Calculated properties

At the PBEsol ΔSCF on r²SCAN+rVV10 geometries level, a surface Hf atom (bonded to 6 O, and to N of the adsorbate; 1.1 Å below the adsorbate-free surface's top heavy atom) beside intact adsorbed NH3 on hydroxylated monoclinic HfO$_2$(001) surface (7.6 bridging OH/nm²) (surface coverage 0.95 nm⁻²) (remark: its lab check passed, but had no case like this; its calibration, in a metal, may not carry over; less sure for a transition metal in a compound) shows a Hf 4f7/2 BE (vs. E$_{vac}$ of the adsorbate-free surface, one-point calibration to experiment) of 20.99 eV.